compound & system & method & remark & result \\
\hline
amorphous Zn2SiO4 & reaction Si-O + H2O → Si-OH + H-O of one molecule with one Si-O bond, at one 1.62 Å bond picked as typical, with the attacked Si bonded to 4 O, and the leaving O to 1 Si and 2 Zn at angles of 120° and 141° to the bond & rev-vdW-DF2 on r²SCAN+rVV10 geometries & barely checked against measurements; a learned potential made the glass; other bonds change too; probably about 0.2 eV too low, to judge by coupled cluster on molecules; the search is unsure in glasses with a metal; the highest of 2 saddles; includes the molecule's move from another atom, where it may react more easily; the attacked bond doesn't fully break & reaction barrier measured from the molecule's most stable state beside the bond 0.49 eV \\
amorphous In-Zn-O with In:Zn = 1:5 & O atom (bonded to 3 Zn; 3.88 Å from the defect) at an O vacancy (charge +2; the missing O was bonded to 4 Zn; nearest metals Zn at 1.9 Å, Zn at 2.3 Å, Zn at 2.3 Å, Zn at 2.6 Å and Zn at 3.1 Å) & r²SCAN & such values missed their lab check; a learned potential made the glass & C_Q(¹⁷O) 3.81 MHz; EFG tensor asymmetry 0.42 \\
clean (110) facet of W & reaction W-[C2H6Si]* + HfCl4 → W-HfCl3* + [C2H6Si]Cl* at a full inhibitor layer of dichlorodimethylsilane (bound by SiMe2Cl2 → SiC2H6* + 2 Cl*; 2.0 per nm²), 1.48 nm² slab cell, gas phase at 10 Pa & transition-state theory on optB88-vdW//r²SCAN+rVV10 & not checked against measurements; from a constrained structure, not a true saddle; the product can fall back, so it assumes a further step that takes 1 s; with estimated vibrations & base-10 logarithm of the per-site net rate in s⁻¹ at 150 °C, assuming no competing reactions -25.1; base-10 logarithm of the per-site net rate in s⁻¹ at 250 °C, assuming no competing reactions -23.0; base-10 logarithm of the per-site net rate in s⁻¹ at 350 °C, assuming no competing reactions -21.5 \\
amorphous InGaZnO4 generated with a cooling rate of 270 K/ps & O atom (bonded to 2 In and 1 Ga at 2.00 to 2.15 Å), pristine structure from quench run 7 & r²SCAN with semicore states & such values missed their lab check; a learned potential made the glass & C_Q(¹⁷O) 5.27 MHz \\